Computed values

We ran r²SCAN ΔSCF on r²SCAN+rVV10 geometries on an O atom (in Cl2HfO; bonded to Hf; accepting an H bond from O) of the adsorbed product of the step O-HfCl3* + O → O-HfOCl2* + Cl (earlier: HfCl4 binds at O-H and loses Cl as HCl) on OH-terminated α-cristobalite SiO<sub>2</sub>(101) bearing 4.9 single Si–OH groups per square nanometer (coverage 0.61 per nm²) (remark: not checked against measurements; the product may have lower forms; about the mean of a spin-split line) and found that its initial-state contribution to the oxygen 1s chemical shift from oxygen with 2 bonded hydrogen neighbours in H<sub>2</sub>O vapour is 1.26 eV. When a surface O atom (bonded to W of the adsorbate; 2.8 Å above the adsorbate-free surface's top heavy atom) beside reacted WF6 (split into F5OW (with O from the slab, on Hf) and F (on Hf)) on bare m-HfO<sub>2</sub>(001) surface (coverage 0.95 per nm²) is calculated with r²SCAN ΔSCF on r²SCAN+rVV10 geometries (remark: its lab check passed, but had no case like this; the surface is metastable, as it has a lower form; other products may be lower), the initial-state part of BE(O 1s) − BE(substrate O 1s) is 2.02 eV. When a surface O atom (bonded to Al, and to W of the adsorbate; level with the adsorbate-free surface's top heavy atom) beside intact adsorbed WF6 on F/a-Al<sub>2</sub>O<sub>3</sub> at 7.2 F atoms nm⁻² (coverage 0.90 per nm²) is calculated with r²SCAN ΔSCF on r²SCAN+rVV10 geometries (remark: its lab check passed, but had no case like this; one small patch, and a learned potential made the glass; the surface is metastable, as it has a lower form; a bond of the surface opens), the initial-state part of BE(O 1s) − BE(substrate O 1s) is 1.63 eV. When an O atom (bonded to 2 Si at 1.62 to 1.64 Å with an angle of 131°; 3.9 Å from the defect's centre; 1.7 Å into the Si from the interface) at a regular Si-Si bond with added H (charge 0; spin moment 1 μB; 0.5 Å into the Si from the interface) in a stack of SiO<sub>2</sub>/Si(001) (model 3) is calculated with PBEsol ΔSCF on HSE06 geometries (remark: atoms' shifts narrowly missed their lab check; one small model of the interface; the passivant doesn't stay bonded at the defect; the named bond stays whole, and another breaks; includes this model's interface dipole), the O 1s ΔBE (initial-state part, ref. mean BE inside a-SiO<sub>2</sub> without the defect) is -0.20 eV and the final-state shift ΔE<sub>FS</sub>(O 1s) vs. the mean line inside a-SiO<sub>2</sub> without the defect is -1.34 eV. When an O atom (bonded to 3 Hf at 2.02 to 2.11 Å; 2.0 Å from the defect's centre; 3.4 Å into the amorphous HfO2 from the interface) at an O vacancy (charge +1; spin moment 1 μB; 2.7 Å into the amorphous HfO2 from the interface) in a stack of bilayer of a-HfO<sub>2</sub> on top of a-SiO<sub>2</sub> is calculated with PBEsol ΔSCF on HSE06 geometries (remark: atoms' shifts narrowly missed their lab check; one small model of the interface; includes a wider rearrangement of the stack), the O 1s initial-state shift referenced to the same atom without the defect is 0.61 eV and the final-state contribution to the O 1s core-level shift relative to the same atom without the defect is -0.12 eV. We ran r²SCAN ΔSCF on r²SCAN+rVV10 geometries on a surface O atom (bonded to 2 Zn, and to Cl of the adsorbate; 0.9 Å below the adsorbate-free surface's top heavy atom) beside reacted Cl2 (split into Cl (on Zn) and Cl (on O and Zn)) on bare amorphous InGaZnO4 (coverage 0.86 per nm²) (remark: its lab check passed, but had no case like this; one small patch, and a learned potential made the glass; other products may be lower) and found that its initial-state part of BE(O 1s) − BE(substrate O 1s) is 2.09 eV. We ran r²SCAN ΔSCF on r²SCAN+rVV10 geometries on an O atom (bonded to C, and to Mg of the surface; accepting an H bond from O) of intact adsorbed acetylacetone (enol) on clean (100) surface of MgO (coverage 0.71 per nm²) (remark: not checked against measurements; at best metastable, as a reacted form is lower) and found that its initial-state part of the O 1s shift (relative to O bonded to C in gaseous Hacac) is 0.85 eV.